Simulation summary

Hf2SnSiO8 in I-4m2 by SCAN (remark: doubtful: it includes the strain energy of another functional's geometry) => energy of mixing from HfSiO4 and HfSnO4 in the I41/amd structure 35.32 meV/atom